Simulation summary

With HSE06, we obtain for a gold-on-tin substitution in rutile tin dioxide (Q = -1, S = 1, pseudo-D2h symmetry) (remark: the ground state is unsure) a total gold spin population of 1.02 electrons, a total oxygen spin population of 0.95 electrons and a total tin spin population of 0.03 electrons.
Calculations on Au on Ga's site in zinc-blende GaP [F-43m] (charge -1, spin 1/2, about Cs symmetry) with r²SCAN on HSE06 geometries yield a total gold spin population of 0.21 electrons, a total gallium spin population of 0.09 electrons and a total phosphorus spin population of 0.69 electrons.
With PBEsol on HSE06 geometries, we obtain for a gold-on-silicon substitution in 4H-silicon carbide (4H polytype, charge state -1, S = 1, hexagonal Si site, approximately Cs symmetry) (remark: the ground state is unsure) a total gold spin population of 0.42 electrons, a total carbon spin population of 1.34 electrons and a total silicon spin population of 0.24 electrons.